- Nb2Cr (I4/mmm), neutral O interstitial, 27-atom cell: HSE density of states within about 0.4 eV of the Fermi level 0.691 states/eV per atom
- Ca₅Mg (P6̄2m), neutral calcium vacancy defect (VCa) (next to 10 Ca and 2 Mg), 36-atom cell: HSE12 density of states within about 0.4 eV of the Fermi level 0.754 states/eV per atom
- Au₃Pt₁₂V (P4/mmm), neutral platinum vacancy defect (Va_Pt) (site 2 of 5), 32-atom cell: GGA-PBEsol density of states within about 0.4 eV of the Fermi level 1.129 states/eV per atom
- Al₃MoSc₂ (R3̄m): MN12-SX density of states within about 0.4 eV of the Fermi level 0.490 states/eV per atom